First-principles data

With r²SCAN on HSE06 geometries, we obtain for the tungsten interstitial (W_i) in monoclinic HfO2 (charge -3, spin 1/2, about C1 symmetry, nucleus: O with 4 Hf at 2.18 to 2.29 Å and 1 W at 2.23 Å, 2.23 Å from the atom with the most spin) (remark: this charge is never the stable one) a quadrupole coupling eQVzz/h of ¹⁷O of -1.75 MHz and a net spin on the atom (in its Voronoi cell) of 0.029 electrons.